Simulation summary

Formula; Case; Theory; Remark; Final-state (screening) contribution to the Al 2p3/2 binding energy shift from the substrate line [eV]
AlN(0001) with 0.75 F per top-layer Al atom; "surface Al atom (bonded to 3 N and F; 1.8 Å below the adsorbate-free surface's top heavy atom) beside intact adsorbed HF, areal coverage of 1.00 per square nanometer"; r2SCAN ΔSCF on r2SCAN+rVV10 geometries; "its lab check passed, but had no case like this; the slab has an unscreened polarization field; partly dissociated, with a bond stretched by over 18%; a bond of the surface opens"; 0.30